| compound | space group | system | functional | remark | result |
|---|---|---|---|---|---|
| Ge(100)-p(2×2) (clean, buckled dimers) | - | Cl atom (bonded to Ge of the surface) of reacted HCl (split into Cl (on Ge) and H (on Ge)), adsorbed at an areal density of 0.78/nm² | r2SCAN+rVV10 | other products may be lower | bond length between adsorbate Cl and surface Ge 2.19 Å; height z (z = 0 at the top heavy atom of the adsorbate-free surface) 1.6 Å |
| non-crystalline In–Ga–Zn oxide with [In]:[Ga]:[Zn] = 1:1:2 | - | mean spectrum of 8 random O atoms, no defects, quench #4, broadening = 1 eV, energy calibrated to expt. ZnO peak | r2SCAN with a full core hole | not checked against measurements; a learned potential made the glass | cross-section at the top of the only O K-edge NEXAFS peak 1.02 Mb |
| Ru(0001) clean surface | - | reaction H2O → OH* + H* (dissociative adsorption), 1.01 nm² simulation cell | rev-vdW-DF2//r2SCAN+rVV10 | r2SCAN+rVV10 missed its lab check on barriers | Ea (relative to the adsorbed state) 0.81 eV; apparent barrier referenced to separated reactants 0.21 eV; backward reaction barrier 1.12 eV |
| the gas-phase dissociative electron attachment e⁻ + WOF4 → WF4⁻ + O | - | - | r2SCAN-D4//ωB97X-D3(BJ) | not checked against measurements | thermodynamic energy threshold E_thr at 0 K 5.60 eV |
| bare amorphous InGaZnO4 substrate | - | C atom (in C8H24N4Ta; bonded to 3 H and N; one of 8 alike) of the adsorbed product of the step Ta(NMe2)5 → Ta(NMe2)4* + NMe2*, adsorbed at an areal density of 0.86/nm² | r2SCAN ΔSCF on r2SCAN+rVV10 geometries | its lab check passed, but had no case like this; one small patch, and a learned potential made the glass; the product may have lower forms | C 1s binding energy (referenced to the vacuum level of the adsorbate-free surface, calibrated to one measured line) 291.13 eV |
| the reaction CH3CH2CH3* → CH3CH2CH2* + H* on N/Ti-terminated TiN(100) | - | - | rev-vdW-DF2 | this method missed its lab check | energy barrier for the surface reaction from the adsorbed initial state 1.49 eV; saddle-point energy with respect to the gaseous reactant 1.14 eV |
| atomic H adsorbed on Mo(110) precovered with 8.0 O per nm² | - | 1.12 nm² cell | optB88-vdW//rev-vdW-DF2 | the same calculation in rev-vdW-DF2 missed its lab check on clean surfaces | formation energy referenced to gas-phase H2 -0.41 eV; ΔE_ads relative to the clean surface (positive = weaker adsorption) 0.26 eV |
| the asymmetric 61.9° grain boundary (1 -5 5)/(-7 -1 1) (Σ17) in CsCl-type OsAl | - | - | PBEsol with spin–orbit coupling + Landauer transport | the same calculation in r2SCAN missed its lab check on pure metals' clean boundaries; a form of nearly equal energy has another resistance | resistance–area product (RA) 1.88 fΩ m²; mean electron reflectance with the (1 -5 5) grain as the incident side 70.2 %; mean electron reflectance with the (-7 -1 1) grain as the incident side 69.4 %; Landauer G/A 0.3719 ×10¹⁵ S/m² |
| wurtzite Al0.83Sc0.17N with Y on 2.08% of the cation sites | - | stress-free, one quasi-random Al39Sc8YN48 cell | r2SCAN meta-GGA | - | κ⊥ (static, perpendicular to c, fixed strain) 8.83; static dielectric constant along c at fixed strain 11.03 |
| first intermediate in the aqueous cleavage of the Si-H bond of Si(NH2)3-H (a cluster model of hydrogen-rich nitride or polysilazane) by OH⁻ | - | 3 further explicit waters, etchant at 1 mol/L, associative path; at this point: adduct | B3LYP-D4/C-PCM | - | d(Si–H) for the bond to the leaving group 1.568 Å; interatomic distance between Si and O in the new bond 1.824 Å; entering group–reaction centre–leaving group bond angle 177 deg |
| zinc-blende SiGe | F-43m | vacancy of Si, an ordered alloy, charge -2, spin 1, about C3v symmetry, nucleus: Ge with 3 Si at 2.41 to 2.44 Å, with the most spin, mean of 3 alike | DD-PBE0 on HSE06 geometries | the ground state is unsure | net spin within the atom's Voronoi cell 0.261 electrons |
| amorphous HfO2 with 6.7 OH/nm² | - | reaction OH* + Si(nBu)(OH)3 → C4H11O3Si* + H2O (Si(nBu)(OH)3 = butyltrihydroxysilane), in-plane cell area 1.19 nm², pressure of the gas 10 Pa | transition-state theory on rev-vdW-DF2//r2SCAN+rVV10 | not checked against measurements; one patch of a glass that a learned potential made; with estimated vibrations | Arrhenius activation energy for product desorption into the gas phase at 250 °C 0.88 eV; log10 of the rate coefficient for desorption of the gaseous product in s⁻¹ at 250 °C 8.0 |
| tungsten | #229 | interstitial S | GGA-PBEsol | not checked against measurements; may not be converged with the cell's size | relative formation energy of S (most stable site = 0) 3.48 eV |
| the reaction Hf(N(CH3)2)N* → HfN* + N(CH3)2* on Hf/N-terminated HfN(100) | - | - | r2SCAN+rVV10//rev-vdW-DF2 | this method puts whole depositions too far uphill; the program warned about an electronic state | reaction energy relative to isolated adsorbed species, without coadsorbate interactions 0.68 eV |
| gaseous BuPO3H2 | - | name: butylphosphonic acid | B2GP-PLYP-D3(BJ)//ωB97X-D3(BJ) | - | vertical IE 10.84 eV |
| the transition state in the aqueous oxidation of the Ge-Si bond of GeH2(SiH3)-SiH3 (a cluster model of SiGe) by peracetic acid with HF | - | 3 further explicit waters, etchant at 1 mol/L, its parts already together, one-step oxidation; at this point: Ge-O forms, Si-O forms, Ge-Si breaks, O-O breaks and 2 H transfers | B3LYP-D4/C-PCM | - | d(Ge–Si) for the bond to the leaving group 2.492 Å; magnitude of the unstable-mode frequency 528 cm^-1; length of the forming Ge–O bond 2.698 Å; angle θ between the incipient bond and the bond to the leaving group (LG) 42 deg |
| gas-phase protolysis Rh(cod)Cp + CH3OH → Rh(CH3O)(cod) + CpH | - | cod: 1,5-cyclooctadiene | transition-state theory with Eckart tunneling on r2SCAN-D4//ωB97X-D3(BJ) | the same calculation in ωB97M-V missed its lab check on rates | log10 k_HPL at 100 °C (k in cm³/molecule/s) -29.3; log10 k_HPL at 200 °C (k in cm³/molecule/s) -25.1; log10 k_HPL at 300 °C (k in cm³/molecule/s) -22.9; log10 k_HPL at 400 °C (k in cm³/molecule/s) -21.6 |
| single strontium adatom on suspended monolayer TiS2 (1T polytype) without defects | - | - | RPBE on r2SCAN+rVV10 geometries | the same calculation in r2SCAN+rVV10 missed its lab check | maximum binding energy over all sites, relative to the free atom (positive = bound) 4.03 eV; energy of the transition state for crossing the sheet, with the free atom as zero 0.51 eV |
| Ti-substituted Pca2₁ ZrO2, 12.5% of cation sites | - | (111)-oriented film, ε = -2% (biaxial), one Zr28Ti4O64 special quasirandom structure, monodomain, x1 along the long cell axis, x3 along P referenced to fluorite | r2SCAN+rVV10 | not checked against measurements | elastic stiffness coefficient c11 (Voigt notation) 394 GPa; elastic stiffness coefficient c22 (Voigt notation) 387 GPa; elastic stiffness coefficient c33 (Voigt notation) 361 GPa; elastic stiffness coefficient c23 (Voigt notation) 122 GPa; elastic stiffness coefficient c13 (Voigt notation) 111 GPa; elastic stiffness coefficient c12 (Voigt notation) 158 GPa |
| rock salt GaN with Mg on 16.7% of the cation sites and Hf on 16.7% of the cation sites | - | stress-free, one quasi-random Ga32Mg8Hf8N48 cell | HSE06 on r2SCAN+rVV10 geometries | the same calculation in r2SCAN+rVV10 missed its lab check | total energy relative to the wurtzite structure 448.2 meV per formula unit |
| V_O in amorphous In-Ga-Zn-O (In:Ga:Zn = 5:1:3 at. ratio) | - | number of atoms: 168, sample index: 6 | r2SCAN meta-GGA | a learned potential made the glass; not checked against measurements | long-range diffusion barrier relative to the most stable site, q = +2 1.15 eV |
| gas-phase reaction AlHMe2 → AlMe + CH4 | - | - | PBE0-D3(BJ) | - | magnitude of the imaginary vibrational frequency at the first-order saddle point 1319 cm^-1; r‡(Al···H), breaking 1.582 Å; r‡(Al···C), breaking 2.235 Å; dTS(C-H), forming bond 1.707 Å |
| gas-phase dissociative ionization e⁻ + SnCl2(OMe) → SnCl(OMe) + Cl⁺ + 2 e⁻ | - | - | B2GP-PLYP-D3(BJ)//ωB97X-D3(BJ) | not checked against measurements | thermodynamic energy threshold E_thr at 0 K 14.57 eV |
| diamond cubic Si | Fd-3m | interstitial H next to interstitial N, charge 0, C1 symmetry, local vibrational mode: the 2nd highest of 4, a bend or wag of H across its bond to N | r2SCAN meta-GGA | the structure may be metastable in r2SCAN | Δω_harm (¹⁴N → ¹⁵N at the defect N) -4.3 cm^-1 |